DFT (LDA) run on Sc2TeSe3 in P-4m2 finished: density of states within about 0.2 eV of the Fermi level = 0.224 states/eV per atom